Simulation summary

1. fcc Ir Σ5 (310)[001] symmetric tilt grain boundary with Cu segregant, 1.07 solute atoms/nm²: PBEsol (remark: the same calculation in r2SCAN missed its lab check) most negative segregation energy among the sites, from the most stable site in bulk Ir (negative = attractive) -0.23 eV